{"formula": "bare Ru(0001)", "case": "C atom (bonded to H, 2 C and Hf; one of 5 alike) of intact adsorbed HfCp(NMe2)3, coverage 0.99 per nm²", "xc": "r2SCAN on r2SCAN+rVV10 geometries", "Bader charge of C (ground state) [e]": -0.16, "range of the initial-state C 1s shifts over the like atoms (highest less lowest) [eV]": 0.13}
{"formula": "B-substituted wurtzite AlN (8.33% cation-site substitution)", "case": "(0001)-oriented film at 0% biaxial strain, single Al₄₄B₄N₄₈ special quasirandom structure", "xc": "r2SCAN+rVV10", "remark": "this method missed its lab check", "electromechanical coupling kt² [%]": 5.4}
{"formula": "clean α-MoO₃(010)", "case": "ligand transfer O* + SiF4 → O-SiF3* + F*, which hands F to a top Mo atom (originally bonded to 6 O), 1.29 nm² supercell", "xc": "transition-state theory on ωB97M-V//r2SCAN+rVV10", "remark": "not checked against measurements; a lower path may exist; the slab may be too thin", "log10 of the rate of crossing the barrier in s⁻¹ (from the gas at 1 Torr, per free site, 150 °C)": -12.9, "log10 of the rate of crossing the barrier in s⁻¹ (from the gas at 1 Torr, per free site, 250 °C)": -10.2, "log10 of the rate of crossing the barrier in s⁻¹ (from the gas at 1 Torr, per free site, 350 °C)": -8.4, "log10 of the rate constant of crossing the barrier in s⁻¹ (from the adsorbed state, 150 °C)": -5.3, "log10 of the rate constant of crossing the barrier in s⁻¹ (from the adsorbed state, 250 °C)": -2.1, "log10 of the rate constant of crossing the barrier in s⁻¹ (from the adsorbed state, 350 °C)": 0.0}
{"formula": "amorphous Ga₂O₃", "case": "Ga atom (bonded to 4 O; 2.99 Å from the defect) at an O vacancy (charge +2; the missing O was bonded to 3 Ga; nearest metals Ga at 2.6 Å, Ga at 2.8 Å, Ga at 2.8 Å, Ga at 3.0 Å and Ga at 3.2 Å)", "xc": "r²SCAN", "remark": "such values missed their lab check; a learned potential made the glass", "quadrupole coupling C_Q of ⁷¹Ga [MHz]": -27.7, "field-gradient asymmetry η": 0.24}
{"formula": "F⁻-mediated splitting of Ge(SiH₃)F₂-SiH₃ (SiGe model cluster) at its Ge–Si bond under aqueous conditions", "case": "extra explicit waters: 3, etchant: 1 M, mechanism: associative", "xc": "ωB97M-V/C-PCM//B3LYP-D4", "remark": "this method missed its lab check", "Gibbs energy of the third intermediate relative to the separated reactants (with the bond broken and a new group on the center, 25 °C) [kJ/mol]": 113.8, "Gibbs energy of the product complex relative to the separated reactants (25 °C) [kJ/mol]": -37.8}
{"formula": "α-quartz GeO2", "sg": "P3121", "case": "vacancy of O next to interstitial H, charge +1", "xc": "r²SCAN", "remark": "the vacancy's electrons may be shared out unevenly", "Bader charge of O (one atom 1.4 Å from the defect's centre) [e]": -1.29, "Bader charge of Ge (one atom 1.5 Å from the defect's centre) [e]": 1.79, "Bader charge of Ge (one atom 2.2 Å from the defect's centre) [e]": 1.99, "Bader charge of O (one atom 2.4 Å from the defect's centre) [e]": -1.28, "Bader charge of O (one atom 2.7 Å from the defect's centre) [e]": -1.26, "Bader charge of O (mean over 2 atoms 2.8 Å from the defect's centre) [e]": -1.25}
{"formula": "surface reaction Al(CH₃)₃* + RhF₆* ⟶ Al(CH₃)₃F* + RhF₅* on the Al/Rh-terminated RhAl(110) slab", "xc": "optB88-vdW//rev-vdW-DF2", "remark": "this method puts whole depositions too far uphill", "reaction energy (each species adsorbed separately) [eV]": -3.64}
{"formula": "hexagonal GaN", "case": "Fe_Ga–Hᵢ complex, charge +1, spin 5/2, about C3v symmetry, nucleus: Ga with 4 N at 1.90 to 2.01 Å and 1 Fe at 2.65 Å, 2.65 Å from the atom with the most spin, mean of 3 alike", "xc": "DD-PBE0 on HSE06 geometries", "remark": "the sign means little, as η is near 1", "quadrupole coupling eQVzz/h of ⁶⁹Ga [MHz]": -24.6}
{"formula": "amorphous Si3N4 with 4.3 NH2 and 4.3 NH per nm²", "case": "reaction NH2* + tBuCOOH → O2CtBu* + NH3 (tBuCOOH = pivalic acid), 1.16 nm² cell", "xc": "r2SCAN+rVV10", "remark": "its edge-sharing tetrahedra may be unusually reactive; one patch of a glass that a learned potential made; the slab has a lower form", "length of the new Si-O bond in the product [Å]": 1.69}
{"formula": "Si", "sg": "Fd3̄m, No. 227", "case": "Li in an interstitial site at the intrinsic (111) stacking fault, q = +1, with respect to the lowest-energy site in the bulk", "xc": "HSE06 on r2SCAN geometries (VASP)", "remark": "not checked against measurements", "site energy (1.6 Å from the fault's middle, beside 6 Si) [eV]": -0.129}
{"formula": "C11b MoSi2(110) / 1 atomic plane of rock-salt TiN(001) / C11b MoSi2(110) junction", "case": "bottom/middle/top, surface cell ratio 6:12:6, ε_max = 2.5%, in-plane rotation of close-packed rows between adjacent crystals 3° (lower interface), 3° (upper interface)", "xc": "r²SCAN", "remark": "an idealized interface; a layer is distorted or partly rebuilt", "interlayer spacing (between the lower MoSi2 and the TiN) [Å]": 2.48, "shortest Si-N distance (between the lower MoSi2 and the TiN) [Å]": 1.83, "shortest Si-Ti distance (between the lower MoSi2 and the TiN) [Å]": 2.50, "shortest Mo-N distance (between the lower MoSi2 and the TiN) [Å]": 2.25, "shortest Mo-Ti distance (between the lower MoSi2 and the TiN) [Å]": 2.83}
{"formula": "gaseous ZnEt(OEt)⁻", "case": "doublet, anion of: ethoxo(ethyl)zinc", "xc": "ωB97X-D3(BJ)", "remark": "the ion is at best metastable", "Hirshfeld charge on the Zn atom [e]": 0.05, "Hirshfeld charge on the ethyl ligand [e]": -0.45, "Hirshfeld charge on the ethoxo ligand [e]": -0.60, "Hirshfeld spin population on the Zn atom": 0.68, "Hirshfeld spin population on the ethyl ligand": 0.18, "Hirshfeld spin population on the ethoxo ligand": 0.14}
{"formula": "gas-phase reaction MoOCl4 + Si(OH)(CH3)(OSiH3)2 → Mo(OSi(CH3)(OSiH3)2)(OH)Cl4", "case": "second reactant: a molecular model of a silanol beside a methyl; surface modeled: a low-k organosilicate", "xc": "ωB97M-V//ωB97X-D3(BJ) (ωB97X-V for some structures)", "Eckart tunneling factor at the highest transition state (100 °C)": 2.6, "Eckart tunneling factor at the highest transition state (200 °C)": 1.8, "Eckart tunneling factor at the highest transition state (300 °C)": 1.5, "Eckart tunneling factor at the highest transition state (400 °C)": 1.3}
{"formula": "hydrogen-passivated (2×1) reconstruction of the silicon (001) surface, outside the reaction site", "case": "reaction Ge2H6(g) → GeH3* + GeH3* (dissociative adsorption) at neighbouring atoms of two dimers in one row (bare Ge and bare Ge), 2.36 nm² supercell", "xc": "HSE06-D3(BJ)//r2SCAN+rVV10", "remark": "r2SCAN+rVV10 missed its lab check on barriers", "activation barrier (from the adsorbed state) [eV]": 0.58, "transition-state energy (relative to the separated reactants) [eV]": -0.10, "reverse barrier [eV]": 2.58, "overall barrier (largest rise from any state to a later one) [eV]": 0.58}
{"formula": "zinc- and titanium-codoped wurtzite GaN, with 8.33% and 8.33% of cation sites occupied, respectively", "case": "unstressed, one Ga₄₀Zn₄Ti₄N₄₈ SQS, +P to −P along the lowest unconstrained path located, 48 f.u. switched", "xc": "HSE06 on r2SCAN+rVV10 geometries", "calculated band gap (at the transition state) [eV]": 2.84}
{"formula": "dissociative ionization of gaseous HNCO by electron impact to give CO + NH⁺ + 2 e⁻", "case": "parent molecule: isocyanic acid", "xc": "ωB97M-V//ωB97X-D3(BJ)", "remark": "a ground state's spin is unsure", "thermochemical threshold energy at 0 K [eV]": 17.19}
{"formula": "Mo(NH)(OH)Cl2 adsorbed on Mo/N-terminated β-Mo2N(001)", "xc": "r2SCAN+rVV10//rev-vdW-DF2", "remark": "the same calculation in rev-vdW-DF2 missed its lab check; the program warned about an electronic state", "formation energy (against Mo(s), HCl(g), NH3(g), H2O(g) and H2(g)) [eV]": -5.53}
{"formula": "Mo", "sg": "Im3̄m, No. 229", "case": "Ru_Mo at the (112) CTB", "xc": "RPBE on r2SCAN geometries", "remark": "not checked against measurements", "segregation energy (on the site nearest the fault plane, negative if bound) [eV]": -0.379, "segregation energy (on the lowest site near the fault, negative if bound) [eV]": -0.419}
{"formula": "amorphous InGaZnO4 of low density (4.75 g/cm³)", "case": "Ga atom (bonded to 4 O; 3.74 Å from the defect) at an O vacancy holding two H (charge +2; as one H on metal and a hydroxyl; the missing O was bonded to 1 In, 1 Ga and 1 Zn; nearest metals Ga at 1.8 Å, In at 2.1 Å, Zn at 2.6 Å, Ga at 3.1 Å and Zn at 3.8 Å)", "xc": "r²SCAN", "remark": "such values missed their lab check; a learned potential made the glass", "quadrupole coupling C_Q of ⁷¹Ga [MHz]": -22.2, "field-gradient asymmetry η": 0.87}
{"formula": "amorphous SiO2 with 4.1 OH per nm²", "case": "Si(NCO)4 adsorbed, 1.45 nm² cell", "xc": "transition-state theory on optB88-vdW//r2SCAN+rVV10", "remark": "not checked against measurements; one patch of a glass that a learned potential made; the reference surface relaxed to a lower form; the slab has a lower form", "Arrhenius activation energy of molecular desorption (250 °C) [eV]": 1.21, "log10 of the rate constant of molecular desorption in s⁻¹ (150 °C)": 5.5, "log10 of the rate constant of molecular desorption in s⁻¹ (250 °C)": 8.2, "log10 of the rate constant of molecular desorption in s⁻¹ (350 °C)": 10.1, "log10 of the rate constant of molecular desorption in s⁻¹ (450 °C)": 11.4}
{"formula": "fluorinated monoclinic ZrO2(-111), with 18.0 F per nm²", "case": "reaction ZrCl* + F* + SiCl4(g) → ZrCl2* + SiFCl3(g) at a top Zr atom (originally bonded to already come out onto the surface, 6.4 Å from its site, and has 6 F), in a rebuilt form of the surface, 1.33 nm² cell", "xc": "r2SCAN+rVV10", "remark": "not checked against measurements; the surface has many rebuilt forms, and lower ones may exist; the surface is metastable, as it has a lower form", "reaction energy of the ligand's uptake [eV]": -0.30}
{"formula": "an N dangling bond (backed by three Ga) with added H near the interface of Al2O3 on Al0.25Ga0.75N(0001)", "case": "1.2 Å into the Al0.25Ga0.75N from interface 2, the N face, (000-1), of Al0.25Ga0.75N against Al2O3", "xc": "HSE06", "remark": "one site in one model; shallow levels aren't counted; a lower structure may be missing", "stable charge across the gap of Al0.25Ga0.75N [e]": 0.00}
{"formula": "non-crystalline SiBCN with 8 atom % H (represented by Si₂₈B₂₄N₅₄C₈H₁₀)", "case": "reaction B-N + H2 → B-H + H-N of one molecule with one B-N bond, at one 1.4 Å bond picked as typical, with the attacked B bonded to 2 N and 1 C, and the leaving N to 1 H, 1 B and 1 Si at angles of 120° and 123° to the bond", "xc": "r2SCAN+rVV10", "remark": "barely checked against measurements; the glass is a bond-switching model; this glass's gap and easiest reactions may be those of defects; probably about 0.2 eV too low, to judge by coupled cluster on molecules; the attacked bond doesn't fully break", "transition-state energy (relative to the free gas and the empty glass) [eV]": 1.93, "activation barrier (from the molecule's lowest state beside the bond) [eV]": 2.07}
{"formula": "the gas-phase dissociative electron attachment e⁻ + IMe → C5H7N2 (SMILES [CH2]n1[c-][n+](C)cc1) + H⁻", "case": "parent molecule: 1,3-dimethylimidazol-2-ylidene", "xc": "r2SCAN-D4//ωB97X-D3(BJ)", "remark": "not checked against measurements", "thermochemical threshold energy at 0 K [eV]": 3.14}
{"formula": "bare Cu(111)", "case": "reaction Hf(OtBu)4 → C16H35HfO4* + H* (by C-H scission; Hf(OtBu)4 = tetrakis(tert-butoxo)hafnium) at a full inhibitor layer of pyridine (bound by pyridine → C5H4N* + ½ H2; 4.7 per nm²), less one molecule per cell,, 1.48 nm² cell", "xc": "r2SCAN+rVV10", "reacting C-H distance at the transition state [Å]": 1.80, "reacting H-Cu distance at the transition state [Å]": 1.61, "reacting C-Cu distance at the transition state [Å]": 2.13}
{"formula": "beryllium- and titanium-codoped wurtzite GaN, with 16.7% and 16.7% of cation sites occupied, respectively", "case": "zero external stress, random alloy modelled by one Ga₃₂Be₈Ti₈N₄₈ SQS, no domain walls", "xc": "r2SCAN+rVV10", "remark": "this method missed its lab check", "piezoelectric constant d33 [pm/V]": 5.2, "piezoelectric constant d31 [pm/V]": -1.9, "piezoelectric constant d15 [pm/V]": -1.5, "piezoelectric constant d33,f of a clamped film (along c) [pm/V]": 3.81}
{"formula": "Ni(acac)2 adsorbed on Al/Ni-terminated NiAl(110) precovered with 21.9 Ni per nm²", "case": "1.64 nm² cell, acac: acetylacetonate", "xc": "rev-vdW-DF2", "remark": "the program warned about an electronic state", "shortest bond from adsorbate Ni to surface Ni [Å]": 2.73, "shortest bond from adsorbate C to surface Ni [Å]": 2.05, "shortest bond from adsorbate O to surface Ni [Å]": 1.97, "longest C-C bond length within the adsorbate [Å]": 1.51, "Ni-O bond length within the adsorbate [Å]": 1.86, "longest C-O bond length within the adsorbate [Å]": 1.36}
{"formula": "an isolated pair of neutral Cr atoms", "case": "lowest electronic state found", "xc": "scalar-relativistic r2SCAN", "highest occupied orbital energy (1.1 Å apart) [eV]": -3.97, "highest occupied orbital energy (1.2 Å apart) [eV]": -4.06, "highest occupied orbital energy (1.3 Å apart) [eV]": -4.15, "highest occupied orbital energy (1.4 Å apart) [eV]": -4.30, "highest occupied orbital energy (1.5 Å apart) [eV]": -4.44, "highest occupied orbital energy (1.6 Å apart) [eV]": -4.57}
{"formula": "4H-SiC", "sg": "P6₃mc, No. 186", "case": "O_C–Oᵢ complex, ground-state structure at each charge state q", "xc": "HSE06", "remark": "its two charges lie on unlike sites or axes; not checked against measurements", "transition level above valence band (+2/0) [eV]": 0.44, "pressure coefficient of the transition level's height above the valence band (+2/0) [meV/GPa]": 4, "pressure coefficient of the transition level's depth below the conduction band (+2/0) [meV/GPa]": -2}
{"formula": "P42/nmc-phase HfO₂ whose cation sites are 9.38% Be and whose O sites are 4.69% vacant, the vacancies compensating the dopant", "case": "0 GPa, Hf₂₉Be₃O₆₁ quasirandom supercell, single configuration", "xc": "r²SCAN", "remark": "not checked against measurements; the tetragonal cell is distorted, and is tetragonal only on average", "mean optical permittivity": 4.44}
{"formula": "vacant Si site near the interface between a SiO₂ overlayer and Si₀.₇₅Ge₀.₂₅(001) constrained to the in-plane lattice of Si", "case": "distance from interface 2 into Si₀.₇₅Ge₀.₂₅ = 2.0 Å, 4 bonds to Si", "xc": "HISS", "remark": "one site in one model; one charge is only metastable; the defect moves or rebonds away from this site; includes a wider rearrangement of the stack; not converged with the cell's size; the same calculation in HSE06 missed its lab check", "transition level above valence band of Si0.75Ge0.25 (+2/0) [eV]": -0.68, "transition level above valence band of Si0.75Ge0.25 (0/-1) [eV]": 1.55, "transition level above valence band of Si0.75Ge0.25 (0/-2) [eV]": 1.55, "transition level above valence band of Si0.75Ge0.25 (-1/-2) [eV]": 1.54}
{"formula": "one Ti atom on free-standing monolayer h-BN with a single B vacancy, at 4% biaxial tension", "case": "relaxed adsorbed position, 71 atoms per periodic cell of the sheet", "xc": "HSE06+rVV10 on r2SCAN+rVV10 geometries", "highest filled level relative to the vacuum (on the atom's side) [eV]": -4.66, "lowest empty level relative to the vacuum (on the atom's side) [eV]": -1.62}